Computed values

Crystal	Symmetry	Functional	Energy of formation [eV per atom]
Cs2GeF6	P-3m1	r2SCAN	-3.01